Computed values

With PBE, we obtain for rhombohedral LaLu₂SbO₆ in R32 a density of 8.023 g cm⁻³, a mean nearest-neighbor separation of 2.203 Å, a unit-cell edge length a of 5.911 Å, a lattice parameter c of 14.50 Å and an avg. NN distance at the Lu site (6 neighbors) of 2.205 Å.

With PBEsol, we obtain for tetragonal PtNi₂ in I4/mmm a density of 14.31 g cm⁻³, a mean nearest-neighbor separation of 2.492 Å, a unit-cell edge length a of 2.643 Å, a lattice parameter c of 10.38 Å and an avg. NN distance at the Pt site (12 neighbors) of 2.618 Å.

With PBE, we obtain for tetragonal SnOS in P4/nmm a density of 5.478 g cm⁻³, a mean nearest-neighbor separation of 2.412 Å, a unit-cell edge length a of 3.572 Å and an avg. NN distance at the Sn site (4 neighbors) of 2.190 Å. In experiments on SnOS (phase not stated), the density is 5.31 g/cm³ (experimental, not X-ray).

Calculations on trigonal Co₂PdSi₆ in P-3m1 with PBEsol yield a density of 5.333 g cm⁻³, a mean nearest-neighbor separation of 2.296 Å, a unit-cell edge length a of 3.783 Å, a lattice parameter c of 9.871 Å and an avg. NN distance at the Pd site (8 neighbors) of 2.493 Å.

Calculations on tetragonal Hf₂N₂O in I4/mmm with PBEsol yield a density of 7.830 g cm⁻³, a mean nearest-neighbor separation of 2.012 Å, a unit-cell edge length a of 3.966 Å, a lattice parameter c of 10.82 Å and an avg. NN distance at the Hf site (4 neighbors) of 2.079 Å.

Calculations on rhombohedral InAl₅N₆ in R3 with PBE yield a density of 4.044 g cm⁻³, a mean nearest-neighbor separation of 1.923 Å, a unit-cell edge length a of 5.545 Å, a lattice parameter c of 15.44 Å and an avg. NN distance at the Al site (4 neighbors) of 1.918 Å.

With PBEsol, we obtain for trigonal Mg₃GeZn₂O₆ in P3m1 a density of 4.128 g cm⁻³, a mean nearest-neighbor separation of 1.985 Å, a unit-cell edge length a of 3.276 Å, a lattice parameter c of 16.11 Å and an avg. NN distance at the Ge site (4 neighbors) of 2.203 Å.

Calculations on monoclinic ordered In₀.₁₂₅Ga₀.₆₂₅Al₀.₂₅P in Cm with PBE yield a density of 3.691 g cm⁻³, a mean nearest-neighbor separation of 2.390 Å, a unit-cell edge length a of 26.73 Å, a b lattice parameter of 3.923 Å, a lattice parameter c of 6.790 Å and a β angle of the conventional unit cell of 104.7 degrees.